formula; space group; system; functional; result; experiment
CaMnCr2O6; Amm2, No. 38; -; DFT (PBEsol); density 4.20 g/cm³; -
Pt3Tl2; P63/mmc, No. 194; -; r2SCAN+rVV10; "density 17.10 g/cm³; cohesive energy 4.77 eV/atom; states at Fermi level 0.11 per eV per atom"; -
Sr3Lu2O2F8; I4/mmm, No. 139; -; r2SCAN meta-GGA; "density 6.07 g/cm³; energy above competing phases 51 meV/atom; cohesive energy 5.94 eV/atom"; -
LuYCu2Te4; P2/m, No. 10; -; r2SCAN+rVV10; "density 6.96 g/cm³; energy above competing phases 31 meV/atom; cohesive energy 4.41 eV/atom"; -
Y3AlI3; P-31m; -; r2SCAN meta-GGA; "density 4.46 g/cm³; cohesive energy 3.83 eV/atom; states at Fermi level 0.44 per eV per atom"; -
Mo5Si2N8; R3m, No. 160; -; r2SCAN meta-GGA; "density 6.95 g/cm³; cohesive energy 5.77 eV/atom; states at Fermi level 0.34 per eV per atom"; -
SrCu2GeSe4; Ama2, No. 40; -; r2SCAN meta-GGA; "density 4.81 g/cm³; cohesive energy 3.64 eV/atom"; density = 5.279 g/cm³ (orthorhombic, single crystal, from X-ray cell)
ScCrN2; R-3m, No. 166; -; r2SCAN meta-GGA; "density 5.21 g/cm³; energy above competing phases -22 meV/atom; cohesive energy 5.82 eV/atom"; -
Mn2V4O13; P-1; -; r2SCAN+U; "density 2.44 g/cm³; energy above competing phases 25 meV/atom"; -
I; P-1, No. 2; -; r2SCAN+D3; "density 4.82 g/cm³; energy above competing phases 32 meV/atom; states at Fermi level 0.38 per eV per atom"; I2 (rhombic, Cmce): density = 4.93 g/cm³
TiMnCo4Si2; P4/mmm; -; DFT (PBE); "density 7.11 g/cm³; energy above competing phases 7 meV/atom; cohesive energy 5.34 eV/atom; states at Fermi level 0.28 per eV per atom"; -
Li8Sb2Te; I4/mmm; -; DFT (PBEsol); density 3.47 g/cm³; -
MnZnSi2As4; Pmc21, No. 26; -; r2SCAN meta-GGA; "density 4.52 g/cm³; cohesive energy 3.42 eV/atom"; -
VCoGe; Pnma, No. 62; treated as non-magnetic; r2SCAN meta-GGA; "density 8.03 g/cm³; cohesive energy 4.66 eV/atom; states at Fermi level 0.353 per eV per atom"; -
Ni3BSb; Pm-3m, No. 221; -; r2SCAN meta-GGA; "density 8.55 g/cm³; energy above competing phases 255 meV/atom; cohesive energy 4.56 eV/atom; states at Fermi level 0.57 per eV per atom"; -
TaFe3; P3m1, No. 156; -; r2SCAN meta-GGA; "density 10.98 g/cm³; energy above competing phases 12 meV/atom; cohesive energy 5.54 eV/atom; states at Fermi level 0.77 per eV per atom"; -
Ra2BiO3I; P21/m, No. 11; -; r2SCAN+rVV10; "density 7.24 g/cm³; energy above competing phases 17 meV/atom; cohesive energy 4.45 eV/atom"; -
Li2ZrBr4Cl2; C2/m, No. 12; -; r2SCAN meta-GGA; "density 3.39 g/cm³; energy above competing phases 2 meV/atom; cohesive energy 3.69 eV/atom"; -
KSnBr3; P213, No. 198; -; r2SCAN meta-GGA; "density 3.31 g/cm³; energy above competing phases 20 meV/atom; cohesive energy 2.91 eV/atom"; -
Ac4NiMn3O12; R-3, No. 148; -; HSE06 hybrid DFT; density 8.97 g/cm³; -
Ra2SrMoO6; R-3, No. 148; -; r2SCAN meta-GGA; "density 7.44 g/cm³; cohesive energy 5.56 eV/atom"; -
Rb2SiF6; P-3m1; -; r2SCAN meta-GGA; "density 3.86 g/cm³; energy above competing phases 7 meV/atom; cohesive energy 4.66 eV/atom"; Rb2SiF6 (Fm-3m): density = 3.332 g/cm³ (293 K)
SrMgSi; P-62m, No. 189; -; LAK; "density 3.04 g/cm³; states at Fermi level 0.01 per eV per atom"; -
GdBiI5Br; P-1, No. 2; -; r2SCAN+rVV10; "density 5.35 g/cm³; energy above competing phases 27 meV/atom; cohesive energy 3.06 eV/atom"; -